Calculated properties

DFT-r2SCAN run on InScS2Te in Imm2 finished: computed band gap = 2.0 eV
GW (G0W0@PBE) run on PtHfS4 in P2/m, ε_[001] = -4.5%, uniaxial finished: computed band gap = 1.3 eV
DFT-PBEsol run on Ti2PbSrO6 in I-42m, +1% (001) biaxial strain, out-of-plane dimension fixed finished: computed band gap = 1.9 eV; vs observed: Pb0.5Sr0.5TiO3 (alloy): optical gap = 3.55 eV (film)
HSE06@PBE run on ordered ZnSn0.5Ge0.5O3 in R3 finished: computed band gap = 3.2 eV
GW (G0W0@PBE) run on NbKSe2 in P63/mmc, (0001)-plane biaxial strain: -1% finished: computed band gap = 1.0 eV
GFN1-xTB (tight binding) run on ordered Si0.5Ge0.5 in P3m1, ε_[1-100] = -0.5%, uniaxial finished: computed band gap = 0.3 eV; vs observed: Si0.5Ge0.5 (alloy, amorphous): optical gap = 1.45 eV (film, hydrogenated a-Si,Ge:H, about 50 at.% Ge, glow discharge, Tauc plot)
DFT-HSE06 run on FeBiLaScO6 in R3 finished: computed band gap = 3.4 eV
PBEsol+D3 run on ordered InTe0.375Se0.375S0.25 in P3m1, +1.5% [1-100]/[0001] shear strain (remark: doubtful: the gap is so narrow that the bands may be crossed or inverted) finished: computed band gap = 0.0 eV